First-principles data

BaCdAsF in No. 129, +1.5% uniaxial deformation along [001], cell otherwise fixed / DFT-LDA / hole eff. mass (directional harmonic avg.) 0.336 m_e / strain energy 1.043 meV/atom / applied uniaxial stress (σ > 0 for tension) 0.997 GPa
Si6H16O4P2 in No. 2 / r2SCAN+D3(BJ) / hole eff. mass (directional harmonic avg.) 1.827 m_e
Rb2H4AsPO8 in No. 5 / DFT (PBEsol) (remark: doubtful) / hole eff. mass (directional harmonic avg.) 6.401 m_e
C3H9ClSi in P21/m / DFT-LDA (remark: doubtful) / hole eff. mass (directional harmonic avg.) 2.056 m_e
CaAl2Se2S2 in No. 81 / HSE06 hybrid DFT (remark: doubtful) / hole eff. mass (directional harmonic avg.) 1.633 m_e
Ca4H6BrCl in C2/m, -1.5% uniaxial strain along [010] / MS0 / hole eff. mass (directional harmonic avg.) 0.310 m_e
C13H12Cl2N2OZn in No. 2 / PBEsol+D3(BJ) (remark: doubtful) / hole eff. mass (directional harmonic avg.) 7.321 m_e
InSbF6 in No. 12, uniaxial strain ε = -1.5% along [100] / r2SCAN meta-GGA (remark: doubtful) / hole eff. mass (directional harmonic avg.) 1.310 m_e
C6H10Cl4N4Pt in No. 2, P = 2 GPa / optB88-vdW (remark: doubtful) / hole eff. mass (directional harmonic avg.) 3.888 m_e
boron monoarsenide in No. 136 / GFN1-xTB (tight binding) / hole eff. mass (directional harmonic avg.) 0.283 m_e
H6SeSBr2 in R3m, +1% biaxial strain in the (0001) plane / HSE06+D3 (remark: doubtful) / hole eff. mass (directional harmonic avg.) 0.844 m_e
MgBi2O4 in No. 12, P = 6 GPa / GAM / hole eff. mass (directional harmonic avg.) 0.908 m_e